1. PdSi2 [C2/m]: OFR2 DOS within ~0.2 eV of EF 0.262 states/eV per atom